Computed values

| compound | space group | case | theory | remark | result |
|---|---|---|---|---|---|
| α-cristobalite SiO2(101) with 4.9 single silanols per nm² | - | surface O atom (bonded to Si, and to W of the adsorbate; 0.4 Å below the adsorbate-free surface's top heavy atom) beside the adsorbed product of the step O-W(NtBu)2(NMe2)* + O3 → O-W(NtBu)2(NMeCH2-OOOH)* (earlier: W(NtBu)2(NMe2)2 binds at O-H and loses NMe2 as HNMe2), coverage 0.61 per nm² | r2SCAN ΔSCF on r2SCAN+rVV10 geometries | its lab check passed, but had no case like this; the product may have lower forms | O 1s binding energy (referenced to the vacuum level of the adsorbate-free surface, calibrated to one measured line) 537.12 eV; oxygen 1s core-electron binding energy shift (ΔCEBE) from the same level in the substrate -0.85 eV; initial-state component of the O 1s binding energy shift with respect to the substrate line 0.07 eV; final-state relaxation term in BE(O 1s) − BE(substrate O 1s) -0.92 eV |
| Ca-Hf co-doped h-BN-like AlN (8.33% Ca, 8.33% Hf of cation sites), constrained to be planar | - | in-plane lattice fixed to that of wurtzite (0001) at +3% biaxial strain, one Al40Ca4Hf4N48 special quasirandom structure | r2SCAN+rVV10 | - | effective coordination number of Al 4.0; mean bond length around Al 1.911 Å; effective coordination number of Ca 4.8; mean bond length around Ca 2.200 Å; effective coordination number of Hf 4.7; mean bond length around Hf 2.065 Å |
| zincblende GaP | #216 | nearest-neighbor Cd_Ga–V_Ga pair, charge -2, atom: Ga with 4 P at 2.36 to 2.63 Å, 3.5 Å from the defect | DFT-r2SCAN | - | Ga Bader charge q (ground state) 0.79 e; change in Ga Bader charge relative to the perfect crystal -0.01 e |
| the reaction TiF4* → TiF3* + F* on Al-terminated Al3Ti(110) precovered with 3.6 CH3CH(CH2)CH3 per nm² | - | 1.4 nm² cell | optB88-vdW//rev-vdW-DF2 | the same calculation in rev-vdW-DF2 missed its lab check on clean surfaces' barriers; the saddle has no imaginary mode on a rigid slab; the layer rearranges into a higher form than its reference, and a lower one may exist | forward activation barrier from the adsorbed reactant 0.83 eV; Ea,app (from the gas-phase reactant) -0.81 eV; difference in gas-referenced transition-state energy between the covered and clean surfaces (covered − clean) 0.64 eV |
| gas-phase protonolysis TS for IrF6 + (CH3)2NNH2 → Ir(CH3N(CH3)NH)F5 + HF | - | quartet PES | ωB97X-D3(BJ) | - | Ir···F separation in the bond undergoing cleavage 2.51 Å; Ir-F Mayer bond order (breaking bond) 0.20; H···N separation in the bond undergoing cleavage 1.50 Å; H-N Mayer bond order (breaking bond) 0.17; r(Ir–N) for the bond being formed 2.72 Å; Mayer bond order of the forming Ir-N bond 0.23 |
| amorphous Ga-Zn oxide (Ga:Zn = 1:1) | - | O atom (bonded to 2 Ga and 1 Zn; to 2 Ga and 2 Zn without the defect; 2.38 Å from the defect) at interstitial H (charge +1; as a hydroxyl; nearest metals Zn at 2.3 Å, Ga at 2.3 Å, Zn at 2.4 Å, Ga at 2.6 Å and Ga at 2.6 Å) | DFT-r2SCAN | such values missed their lab check; a learned potential made the glass | oxygen-17 quadrupolar coupling C_Q 3.57 MHz; quadrupolar asymmetry parameter ηQ 0.78 |
| 2H-MoS2 | - | nearest-neighbor F_S–Se_S pair, 2H polytype, at the measured lattice, charge +1, atom: Se with 3 Mo at 2.51 to 2.53 Å, 6 S at 3.15 to 3.24 Å and 1 F at 3.18 Å, part of the defect | PBEsol ΔSCF on r2SCAN geometries | such values missed their lab check, which had only other elements | Se 3d BE shift referenced to the selenium-on-sulfur defect with charge 0 0.39 eV |
| Langmuir–Hinshelwood step cyclo[CCHCHCH(O)CHCH](a) + O(a) → cyclo[CCCHCH(O)CHCH](a) + OH(a) over Ir(100) | - | - | harmonic transition-state theory on optB88-vdW//rev-vdW-DF2 | the same calculation in rev-vdW-DF2 missed its lab check on barriers; the barrier may be too low, as DFT didn't follow the whole path | log10(kf/s⁻¹) at 200 °C, per site at unit coverages -0.3; log10(kf/s⁻¹) at 300 °C, per site at unit coverages 2.0; log10(kf/s⁻¹) at 400 °C, per site at unit coverages 3.6; log10 of the site-normalized backward rate constant in s⁻¹ at unit coverages, 300 °C 1.5 |
| boundary diffusion of Ag in fcc Rh along the Σ11 (113)[1-10] symmetric tilt boundary | - | - | DFT-r2SCAN | this method missed its lab check | diffusion barrier of the Ag_RhV_Rh pair along [1-10] 1.28 eV; diffusion barrier of the Ag_RhV_Rh pair along [33-2] 2.06 eV |
| bare a-HfO2 | - | surface Hf atom (bonded to 5 O, and to Br of the adsorbate; 1.7 Å below the adsorbate-free surface's top heavy atom) beside reacted HBr (split into Br (on Hf) and H (on O)), adsorbed at a surface density of 0.84 × 10¹⁴ per cm² | PBEsol ΔSCF on r2SCAN+rVV10 geometries | its lab check passed, but had no case like this; one small patch, and a learned potential made the glass; its calibration, in a metal, may not carry over; other products may be lower; less sure for a transition metal in a compound | Hf 4f7/2 binding energy (referenced to the vacuum level of the adsorbate-free surface, calibrated to one measured line) 21.68 eV |
| bare wurtzite ZnO(10-10) surface | - | F atom (in ClF2; bonded to Cl, and to Zn of the surface) of reacted ClF3 (split into ClF2 (on O and Zn) and F (on Zn)), adsorbed at a surface density of 0.75 × 10¹⁴ per cm² | HSE06 ΔSCF on r2SCAN+rVV10 geometries | not checked against measurements; other products may be lower; less sure, as electrons probably drifted into a level that the hole pulls down | F 1s CLS relative to gas-phase ClF3 (F bonded to Cl, averaged over 3 atoms) -3.29 eV |
| rearranged form of fluorinated α-Al2O3(1-102), with terminal F and bridging F, after adsorbing 1.6 HF per nm² | - | reaction HF(g) → HF(surface, split or whole), 1.22 nm² surface cell | r2SCAN+rVV10 | not checked against measurements; a rebuilt layer, which a real surface needn't reach | mean ΔE_rxn from zero up to this coverage -1.61 eV; mean energy of reaction for raising the coverage from 0.8 per nm² to this value -2.29 eV |
| zinc-blende GaAs | F-43m | Be on Ga's site next to a vacancy of As, charge +1, spin 1/2, about Cs symmetry, nucleus: As with 4 Ga at 2.45 to 2.46 Å, 6.19 Å from the atom with the most spin | DFT-HSE06 | this charge is never the stable one | ⁷⁵As nuclear quadrupole coupling constant -3.90 MHz; electric field gradient asymmetry parameter 0.71; integrated spin magnetization in the atom's Voronoi volume 0.013 electrons; site-projected net spin of s character (PAW sphere) 0.001 electrons; p contribution to the site's PAW-sphere spin magnetisation 0.006 electrons |
| hydrogen-passivated Ge(100)-2×1 surface with a single H on every dimer atom | - | N atom (in C9H17N2Zr; bonded to 2 C and Zr; one of 2 alike) of the adsorbed product of the step Ge-H* + ZrCp(NMe2)3 → Ge-Zr(C5H5)(NMe2)2* + HNMe2, adsorbed at a surface density of 0.78 × 10¹⁴ per cm² | PBEsol ΔSCF on r2SCAN+rVV10 geometries | not checked against measurements; the product may have lower forms | nitrogen 1s core-level binding-energy shift relative to gas-phase CpZr(NMe2)3 N bonded to 2 C and Zr, averaged over 3 atoms -0.13 eV |
| gas-phase ligand exchange between BBr(CH2CH3)2 and Zn(C2H5)2 to form B(CH2CH3)3 and Zn(C2H5)Br | - | - | ωB97M-V//ωB97X-D3(BJ) | not checked against measurements | reaction enthalpy ΔHr (298 K) -97.3 kJ mol⁻¹; ΔGr at 1 bar and 100 °C -89.4 kJ mol⁻¹; ΔGr at 1 bar and 200 °C -87.3 kJ mol⁻¹; ΔGr at 1 bar and 300 °C -85.1 kJ mol⁻¹; ΔGr at 1 bar and 400 °C -83.0 kJ mol⁻¹ |
| rhombohedral BaTiO3 | R3m | interstitial Ru | DFT-HSE06 | a lower state may be missing; a further charge may be stable; this method missed its lab check | lowest stable charge state 0.00 e |
| cubic AuAl2 | #225 | isolated 0.35 nm thick (111) slab, slab of 3 atomic planes cleaved to leave Al 0.87 Å above the underlying Au plane on each face, conduction along [1-21] at 300 K | PBEsol on rescaled r2SCAN geometries | not checked against measurements | G_ball/W 4.48 G₀/nm; specific ballistic conductance Gb/A 1.00 ×10¹⁵ S/m²; (G_bal/A)/(G_bal/A)_bulk 1.34; conductivity ratio σ/σ_bulk assuming equal, constant relaxation times 1.33 |
| a single Al adatom on monolayer 1T-HfSe2 | - | - | transition-state theory on PBEsol with r2SCAN+rVV10's prefactor | the same calculation in r2SCAN+rVV10 missed its lab check on barriers | hopping rate per path in the easiest direction at 25 °C 3.3e+08 s⁻¹; hopping rate per path in the easiest direction at 100 °C 2.1e+09 s⁻¹; hopping rate per path in the easiest direction at 250 °C 1.7e+10 s⁻¹; hopping rate per path in the easiest direction at 400 °C 5.5e+10 s⁻¹ |
| wurtzite AlN with Fe on 25% of the cation sites | - | stress-free, one quasi-random Al36Fe12N48 cell, single domain | r2SCAN+rVV10 | this method missed its lab check; the gap is narrow, which makes responses unsure; an electronic state is unsure | piezoelectric coefficient d33 5.8 pm/V; piezoelectric coefficient d31 -2.5 pm/V; piezoelectric coefficient d15 -2.4 pm/V; clamped-film piezoelectric coefficient d33,f along c 4.03 pm/V |
| zircon-type HfSiO4 | - | nearest-neighbor P_Si–V_Si pair, charge 0, C1 symmetry, local vibrational mode: the 2nd highest of 2 | PBEsol at r2SCAN's lattice | its lab check passed, but had no case like this; may lie within the host's longitudinal optical band | harmonic frequency 1120 cm^-1 |
| trigonal Cu2Al3 | #164 | O_i, after kicking one copper atom out of its site | DFT-PBEsol | not checked against measurements; a lower pair with a displaced host atom isn't counted | formation energy relative to the most stable O site in the extreme Cu-rich limit, where a native defect has zero formation energy 0.00 eV; formation energy relative to the most stable O site in the extreme Al-rich limit, where a native defect has zero formation energy 0.20 eV; formation energy relative to the most stable O site, at the midpoint of the chemical potential range 0.00 eV |
| pristine (001) facet of C54-type TiSi2 | - | Cl atom (bonded to Ti of the surface; one of 3 alike) of reacted GaCl3 (split into Ga (on Si) and 3 × Cl (on Ti)), adsorbed at a surface density of 0.64 × 10¹⁴ per cm² | PBEsol ΔSCF on r2SCAN+rVV10 geometries | its lab check passed, but had no case like this; the thin slab distorts; the surface is metastable, as it has a lower form; other products may be lower | Cl 2p3/2 core-level binding energy relative to EF (calibrated against one experimental peak) 198.40 eV |
| tetragonal Ru2Al3 | #139 | boron hopping between interstitial positions, fastest diffusion direction, in the (001) plane, p(B2H6) = p(H2) = 1 bar, assuming a dilute solution and no compound formation | PBEsol + harmonic transition-state theory on rescaled r2SCAN geometries and vibrations | not checked against measurements; beyond the dilute limit, so only a formal value | common logarithm of the permeability coefficient in atoms per metre per second at 400 °C 7.9; common logarithm of the permeability coefficient in atoms per metre per second at 800 °C 15.3 |
| amorphous 3:1:2 indium-gallium-zinc oxide | - | Zn atom (bonded to 5 O; 3.16 Å from the defect) at an O vacancy holding one H (charge -1; as H on metal; the missing O was bonded to 3 In; nearest metals In at 1.9 Å, In at 2.2 Å, In at 2.2 Å, Zn at 3.5 Å and Zn at 3.5 Å) | DFT-r2SCAN | not checked against measurements; a learned potential made the glass; it may ionize in a larger cell; metals trap two of the electrons, and in HSE06 such forms are almost never as stable as charge +1; includes a lasting rearrangement of the glass; without the cell's charged background, about 0.2 eV higher per unit of positive charge; with the core hole its sign may differ | Zn 1s XPS binding energy shift (initial-state approximation) referenced to the mean of all Zn sites in the defect-free film 0.07 eV; initial-state Zn 1s core-level binding energy shift relative to the same atom in the defect-free structure -0.01 eV |